Computed values

Q: What does OFR2 give for ZrTi5Ge3 (space group Amm2) (remark: doubtful: it includes the strain energy of another functional's geometry)?
A: The formation energy per atom is -0.60 eV atom⁻¹.

Q: What does MS2 give for Cd1 Hg1 Mg2 S3 Se1 (space group Amm2, no. 38)?
A: The formation energy per atom is -0.93 eV atom⁻¹.

Task: estimate the r2SCAN result for Ba2Pt (space group R-3m).
Answer: formation energy per atom -0.72 eV atom⁻¹

Task: estimate the PBEsol result for As1 In6 P5 (space group C2, no. 5).
Answer: formation energy per atom -0.20 eV atom⁻¹

Task: estimate the PBEsol result for Ba3PbCu4Te8 (space group I4mm).
Answer: formation energy per atom -0.72 eV atom⁻¹

Task: estimate the PBEsol result for Ti2SiO6 (space group Cc).
Answer: formation energy per atom -2.98 eV atom⁻¹

Task: estimate the r2SCAN result for Ba2LiAg3Ge4 (space group P-4m2).
Answer: formation energy per atom -0.32 eV atom⁻¹

Q: What does r2SCAN give for CuAg3Zn2Sn2S8 (space group P1)?
A: The formation energy per atom is -0.48 eV atom⁻¹.